Simulation summary

Ba2TiSe4 in I4/mmm, (100) facet, 7.4 Å thin film by HSE (remark: doubtful: the cell's symmetry or starting geometry may have kept it from a lower structure) -> theoretical minimum vertical band gap 0.758 eV
Rb3K2CuP2 in R-3m by HSE -> E_f -0.28 eV per atom
ordered LaTe0.75S0.25 in R-3m, (11-20) facet, 8.7 Å thin film by HSE -> work function 2.61 eV
Sn2Ge5Si in Cm, neutral Si-on-Sn antisite (next to 1 Ge, 2 Si and 1 Sn), 32-atom cell by GGA-PBEsol (remark: doubtful: it relaxed to a cell whose proportions differ from the given one's by over 8%) -> average DOS within approximately ±0.4 eV of the Fermi level 0.072 states/eV per atom
MgHgS2 in Pmn21 by PET-OMAD-S (machine-learned potential) -> elastic Debye temperature θD 208.1 K
Li3AlGa2O6 in C2/m by r²SCAN -> CBM effective mass 0.47 m_e
ordered Sb2Te0.5Se2.5 in Cm by PET-OMat-S+D3(BJ) (machine-learned potential) -> V/N 27.4 Å^3/atom
Co8Ga7Ni in I4/mmm, near pair by r²SCAN -> closest separation of the Ni atom pair 2.877 Å
filled skutterudite EuFe4P12, Mn_Fe center, sublattice concentration 1/8 by GGA-PBEsol -> a-axis length 7.740 Å, average bond length at the dopant site (6 nearest neighbors) 2.290 Å, volume change per atom 0.917 %
K3BP2 in C2/c, (110) facet, 18.5 Å thin film by r²SCAN -> E_vac − E_CBM 1.09 eV
TiCrC2 in P6_3/mmc by r2SCAN+rVV10 -> average DOS within approximately ±0.4 eV of the Fermi level 0.213 states/eV per atom
Mg2YPd in Cmcm by r²SCAN -> average DOS within approximately ±0.4 eV of the Fermi level 0.527 states/eV per atom
CrRh5 in P-62m, (10-10) surface, 12.0 Å film by GGA-PBEsol -> γ_surf 3.11 J/m2
SrCu2In5 in C2/m, (010) facet, 7.8 Å thin film by GGA-PBEsol -> γ_surf 0.86 J/m2
CaNiO3 in R-3c by HSE (remark: doubtful: it includes the strain energy of another functional's geometry) -> E_f -1.55 eV per atom
TaCo2Ni in I-4m2 by SevenNet-0 (machine-learned potential) -> bulk modulus B0 212 GPa